First-principles data

At the r2SCAN on HSE06 geometries level, Cl substituting for O in cubic yttrium oxide (space group Ia-3) (charge 0, spin 1/2, about C1 symmetry, nucleus: Cl with 4 Y at 2.53 to 2.75 Å and 1 O at 2.89 Å, part of the defect, 2.64 Å from the atom with the most spin) (remark: the isotropic part lacks core polarization; in a test radical the isotropic part was over 25% off the all-electron value) shows a ³⁵Cl isotropic hyperfine coupling constant of 11.3 MHz and an anisotropic ³⁵Cl hyperfine parameter b (A∥ = a + 2b) of 0.59 MHz.

At the r2SCAN+rVV10//rev-vdW-DF2 level, AlH3(N(CH3)3) adsorbed on Al-terminated RuAl(100) precovered with 1.9 chd per nm² (1.61 nm² cell, chd: 1,3-cyclohexadiene) (remark: the same calculation in rev-vdW-DF2 missed its lab check on clean surfaces) shows a binding energy to the surface (negative if bound) of -2.52 eV.